First-principles data

a-Si$_3$N$_4$ with 4.3 NH$_2$/nm² and 4.3 NH/nm², reaction [C4H10O3Si]H* + MoO2Cl2 → [C4H10O3Si]MoO2Cl* + HCl at a full inhibitor layer of butyltrihydroxysilane (bound by Si(nBu)(OH)3 + NH2* → SiC4H11O3* + NH3; 3.4 per nm²), less one molecule per cell,, simulation cell cross-section 1.16 nm² | ωB97M-V//r2SCAN+rVV10 (remark: not checked against measurements; its edge-sharing tetrahedra may be unusually reactive; one patch of a glass that a learned potential made; the reference layer relaxed to a lower form; the slab has a lower form) | E$_{TS}$ − E(separated reactants) -0.09 eV | E$_{TS}$ − E$_{IS}$, with the adsorbed state as initial state (IS) 1.31 eV | ΔE$_r$ for forming the adsorbed products from the non-interacting reactants -0.42 eV | overall energy change of reaction from isolated reactants to isolated products -0.27 eV
a-SiO$_2$ with OH:Si = 1:6 (Si$_{36}$O$_{75}$H$_6$ cell), reaction Si-O + H2O → Si-OH + H-O of one molecule with one Si-O bond, attack on the Si of an SiO4 unit at one 1.64 Å bond chosen for a low saddle point, leaving O shared by 2 Si with a bridging angle of 120° | r2SCAN+rVV10 (remark: barely checked against measurements; the glass is a bond-switching model; probably about 0.2 eV too low, to judge by coupled cluster on molecules) | energy of the activated complex relative to the free gas and the bare glass 0.32 eV | E$_a$ (from the molecule's lowest state next to the bond) 0.89 eV
clean Ru(0001) surface, reaction HfCp(NMe2)3 → Hf(C5H5)(NMe2)2* + NMe2* (HfCp(NMe2)3 = (cyclopentadienyl)tris(dimethylamido)hafnium) at a full inhibitor layer of acetylacetone (enol) (bound by Hacac → C5H7O2* + ½ H2; 2.5 per nm²), simulation cell cross-section 1.57 nm² | r2SCAN+rVV10 (remark: not checked against measurements; an unconfirmed saddle; the inhibitors move aside, over an unknown barrier) | E$_{TS}$ − E(separated reactants) 1.66 eV | E$_{TS}$ − E$_{IS}$, with the adsorbed state as initial state (IS) 2.69 eV | transition-state destabilization by the inhibitor (positive if raised), inhibited minus uninhibited surface at their respective best sites 4.15 eV
α-cristobalite SiO$_2$(101) with 4.9 Q3 silanols (single Si-OH) per nm², reaction O-Zr(C5H5)(NMe2)2* + H → O-Zr(C5H5)(NMe2)* + HNMe2 (ligand's removal by a hydrogen atom; following O-H* + ZrCp(NMe2)3 → O-Zr(C5H5)(NMe2)2* + HNMe2; the grafted Zr is bonded to one O of the surface), periodic surface cell, 1.63 nm² | HSE06-D3(BJ)//r2SCAN+rVV10 (remark: not checked against measurements) | saddle-point energy relative to the separated reactants -0.34 eV